Calculated properties

When the (1 0 2) CsF$_9$InNaO$_2$Y$_2$ surface (Amm2, No. 38) is calculated with r²SCAN+rVV10, the surface energy is 0.68 J/m2.
When the (110) surface of TiPoO4 (C2/c) is calculated with DFT-r2SCAN, the surface energy is 0.73 J/m2.
We ran r²SCAN+rVV10 on the (1 0 0) Nb$_2$O$_6$Pb surface (Amm2, No. 38) and found that its surface energy is 0.88 J/m2.
We ran DFT-r2SCAN on the (103) surface of Pd2Ga2O7 (P2/m) (remark: perhaps lowered by a distortion) and found that its surface energy is 1.16 J/m2.
When the (10-11) surface of Cr3Re2C4 (R3m) (no spin) is calculated with DFT-r2SCAN, the surface energy is 3.14 J/m2.
We ran r²SCAN+rVV10 on the (1 0 0) Cs$_2$HgSiTe$_4$ surface (I-42m, No. 121) and found that its surface energy is 0.28 J/m2.
When the (0 1 1) β′-LiNiO$_4$P surface is calculated with r²SCAN+U, the surface energy is 0.92 J/m2.
When the (100) surface of CdGa2SnP4 (I-4) is calculated with r²SCAN+rVV10, the surface energy is 0.97 J/m2.
We ran DFT-r2SCAN on the (1 1 0) BeCdSe$_2$ surface (I-42d, No. 122) and found that its surface energy is 0.43 J/m2.
We ran r²SCAN+U on the (0 1 0) Cu$_3$O$_{19}$Ta$_7$ surface (P2$_1$/m, No. 11) and found that its surface energy is 1.25 J/m2.
We ran r²SCAN+rVV10 on the (101) surface of AgZn2AlTe4 (I-42m) and found that its surface energy is 0.50 J/m2.
When the (10-13) surface of Ti3Fe4SiTe2 (P3m1) (no spin) is calculated with r²SCAN+rVV10 (remark: may be polar), the surface energy is 2.29 J/m2.
We ran r²SCAN+U on the (1 1 0) MgNiO$_2$ surface (P4/nmm, No. 129) and found that its surface energy is 1.11 J/m2.
We ran r²SCAN+rVV10 on the (1 1 0) α-F$_2$Kr surface and found that its surface energy is 0.14 J/m2.
We ran r²SCAN+rVV10 on the (1 0 1) K$_3$Mg$_2$NaO$_8$Si$_2$ surface (Pca2$_1$, No. 29) (remark: may be polar) and found that its surface energy is 1.03 J/m2.
We ran r²SCAN+rVV10 on the (102) surface of CsPbF3 (P4mm) and found that its surface energy is 0.21 J/m2.